First-principles data

According to r²SCAN, an O atom (bonded to 3 Ga at 1.81 to 1.93 Å) in Ga2O3 in the amorphous phase (defect-free, quenched sample 8) (remark: such values missed their lab check; a learned potential made the glass) has a ¹⁷O QCC (C_Q) of 5.16 MHz and an electric field gradient asymmetry parameter of 0.34.
At the HSE06 on r²SCAN geometries level, a recoiling P atom in GaP (F-43m) (bonded to 4 Ga, 144-atom cell at 0 K, kicked along [1 0.08 0.09], 55° from pointing at a bonded neighbour, on a line that passes 1.4 Å from the Ga atom 4.3 Å ahead, one trajectory after a recoil of 15.7 eV) (remark: not checked against measurements) shows an E_stored (relaxed defect configuration) of 7.58 eV.
According to DD-r²SCAN, a H interstitial defect (H_i) in C-type Y2O3 (net spin 1 μB at charge 0 and 0 μB at charge -1, in a metastable form at charge 0) (remark: one charge is never the lowest (negative U)) has a mass-weighted lattice relaxation ΔQ between the 0 and -1 charge states of 3.09 amu^½ Å and a largest atomic displacement between the 0 and -1 charge states of 0.17 Å.
According to r²SCAN with HSE06 band edges, a Mo interstitial defect (Mo_i) in rhombohedral LaAlO3 (remark: a lower state may be missing; the guest may have taken a host atom's site; less sure for a partly filled d or f shell; r2SCAN misplaces the host's 4f levels; an unsure finite-size correction; the host's gap may be too narrow) has a (+5/+6) CTL above the VBM of 1.62 eV, a (+5/+6) CTL below the CBM of 3.69 eV, a (+4/+5) CTL above the VBM of 2.21 eV, a (+4/+5) CTL below the CBM of 3.11 eV, a (+2/+4) CTL above the VBM of 2.55 eV and a (+2/+4) CTL below the CBM of 2.77 eV.
At the DFT-LDA level, rutile-type TiO2 with 1 In and 1 Ta substituted on the Ti sublattice per 16-formula-unit cell (lowest arrangement found, stress-free, space group Cm, the ideal rutile cell's axes a ≤ b) (remark: not checked against measurements; the rutile cell can't hold a distortion that may lower it) shows a unit-cell edge length a of 4.584 Å, a b-axis length of 4.584 Å, a lattice constant c of 2.948 Å, a V/Z of 30.97 Å3 and a largest departure of a unit-cell angle from 90° of 0.1 °.
According to G0W0 from r²SCAN + r²SCAN relaxation energies, W on Hf's site in monoclinic HfO2 (P21/c) (remark: spin-orbit coupling matters here, and is left out; less sure for a partly filled d or f shell; a charge may not be stable; the host's gap may be too narrow; not converged with the cell's size; not checked against measurements) has a (-4/-3) CTL above the VBM of 5.69 eV.
According to ωB97M-V//ωB97X-D3(BJ), gaseous Zr(OMe)3(OMe2) (name: (dimethyl ether)trimethoxozirconium) (remark: not checked against measurements) has an AEA to a weakly bound anionic complex of fragments of 0.02 eV.
According to r²SCAN+rVV10 on rev-vdW-DF2 geometries, an ordered monolayer of the thiol C10H5F17S (R-SH → RS* + H*, R = 1H,1H,2H,2H-perfluorodecyl, H* on a surface anion) on bare (1-102) surface of α-Al2O3 (3.08 molecules per nm², 3 per cell) (remark: this kind of calculation missed its lab check; such changes were mostly too negative) has a coating-induced vacuum level shift without band bending of 1.24 eV.
According to r²SCAN, an O atom (bonded to 3 Ga; 3.76 Å from the defect) at an O vacancy (charge +2; the missing O was bonded to 1 Ga and 2 Zn; nearest metals Ga at 2.3 Å, Zn at 2.4 Å, Zn at 2.9 Å, Ga at 2.9 Å and Ga at 3.1 Å) in amorphous Ga-Zn oxide (Ga:Zn = 1:1) (remark: not checked against measurements; a learned potential made the glass; without the cell's charged background, about 0.2 eV higher per unit of positive charge; with the core hole its sign may differ) has an initial-state O 1s core-level shift (CLS) from the mean O binding energy in the defect-free film of 0.75 eV and an initial-state contribution to the O 1s binding energy shift, referenced to the same atom with no defect present of 0.13 eV.
At the PBE0-D3(BJ)//ωB97X-D3(BJ) level, the gas-phase dissociative ionization e⁻ + Pt(MeCp)Me2(NH2) → Pt(MeCp)Me(NH2)⁺ + CH3 + 2 e⁻ (remark: not checked against measurements) shows a 0 K thermochemical limit for the reaction of 7.99 eV.
According to r²SCAN, an In atom (bonded to 5 O at 2.03 to 2.26 Å) in a-InGaZnO (In:Ga:Zn = 3:2:1) (defect-free, quenched sample 4) (remark: such values missed their lab check, which had only other elements; a learned potential made the glass) has a ¹¹⁵In quadrupole coupling C_Q (eQV_zz/h) of 209 MHz and an electric field gradient asymmetry parameter of 0.73.
At the PBE0-D3(BJ)//ωB97X-D3(BJ) level, the gas-phase oxidative addition Ir(EtCp) + Cl2 → Ir(EtCp)Cl2 (remark: the same calculation in ωB97M-V missed its lab check on transition metals' reaction enthalpies; strong spin-orbit coupling is left out) shows a 298 K reaction enthalpy of -593.9 kJ/mol.
At the rev-vdW-DF2 on r²SCAN+rVV10 geometries level, the reaction Si-O + NH3 → Si-NH2 + H-O of one molecule with one Si-O bond in amorphous SiO2 (densified) (at one 1.63 Å bond picked for a low product, with the attacked Si bonded to 4 O, and the leaving O to 2 Si at an angle of 138° to the bond) (remark: barely checked against measurements; the glass is a bond-switching model; probably about 0.2 eV too low, to judge by coupled cluster on molecules) shows a transition-state energy relative to the gas-phase molecule and pristine glass of 1.28 eV.
At the rev-vdW-DF2 level, the band of the antisymmetric N-C stretch of CH3 bonded to N (mixed with the rock of CH3 bonded to N; the higher in wavenumber of 2 such; 2 modes per cell) at the reacting site after the step Hf(NMe2)4 → Hf(NMe2)3* + NMe2* on Ru(0001), with a quarter layer of O in hcp hollows (2×2) (1.0 nm² cell) (remark: such values missed their lab check in r2SCAN+rVV10; the product may have lower forms) shows an intensity-weighted ⟨ν̃_harm⟩ of 1130 cm^-1.
At the B3LYP-D4/C-PCM level, the first intermediate in the aqueous oxidation of the Si-Si bond of Si(OH)-Si at a corner of a ten-atom cage cut from silicon and capped with H, as on a (111) face (a cluster model of silicon) by H2O2 with NH3 (3 further explicit waters, etchant at 1 mol/L, its parts already together, multistep oxidation; at this point: adduct) shows a silicon–silicon separation along the bond to the leaving group of 2.374 Å.
According to GGA-PBEsol, diffusion of H atoms along the Σ5 (210) symmetric tilt grain boundary ([001] tilt axis) in bcc Mo (remark: the same calculation in r2SCAN missed its lab check) has a Q along [001] (formation + migration) of 0.35 eV, a Q along [1-20] (formation + migration) of 0.81 eV, an activation energy difference relative to bulk diffusion, along the easiest direction of 0.18 eV and an effective boundary activation energy with segregation, Qgb + E_seg, minus the bulk activation energy (lowest-Q direction) of -0.75 eV.